{"compound": "P at the Mo(110)/α-Al2O3(0001) coincidence interface with Al-terminated α-Al2O3", "system": "substituting for Mo 1.6 Å from the interface plane, one solute atom per 0.77 nm², matched at 11:4 surface cells, rotated by 7.1°, Al2O3 strained by 2.4% and -3.9%", "method": "r2SCAN", "remark": "not checked against measurements; an idealized interface, with no sites tried inside the Al2O3; the cell's two interfaces act on each other across the thin layer", "impurity segregation energy with respect to the substitutional position in bulk Mo (negative = attractive) [eV]": -1.19}
{"compound": "gas-phase reaction ScCl3(OMe2) → ScCl3 + Me2O", "method": "r²SCAN-D4//PBE0-D3(BJ)", "remark": "not checked against measurements", "DH_298 (bond dissociation enthalpy) [kJ/mol]": 140.1}